Compound; System; Theory; Remark; Result
α-cristobalite SiO2(101) with 4.9 Si-H per nm²; etch step (*O)3SiH + HF(g) + HF(g) → (*O)2SiHF + *OH + HF(g) (HF breaking the Si-O back bond, with a second HF as the proton's relay), periodic slab with a lateral area of 1.63 nm²; HSE06-D3(BJ)//r²SCAN+rVV10; -; lowest unoccupied energy level of the slab relative to vacuum after the reaction step and removal of any gaseous product -0.65 eV
amorphous InGaZnO4 (cooled at 270 K/ps); "Ga atom (bonded to 4 O; 3.04 Å from the defect) at an O vacancy holding one H (charge -1; as H on metal; the missing O was bonded to 2 In and 1 Ga; nearest metals In at 1.8 Å, Ga at 2.1 Å, In at 2.4 Å, In at 3.5 Å and Ga at 3.5 Å)"; r²SCAN; "such values missed their lab check; a learned potential made the glass; it may ionize in a larger cell; metals trap two of the electrons, and in HSE06 such forms are almost never as stable as charge +1; the sign means little, as η is near 1"; "⁷¹Ga quadrupole coupling constant (C_Q) -15.1 MHz; η (EFG) 0.92"